Calculated properties

With DFT-r2SCAN, we obtain for Si3Sn (P3m1) (ε_biax = +1% in the (0001) plane) a strain energy per atom of 2.719 meV atom⁻¹ and a mean in-plane stress σ∥ (positive = tensile) of 1.806 GPa. With DFT-r2SCAN, we obtain for β-AlLi (Fd-3m) an atomic volume of 16.0 Å³/atom.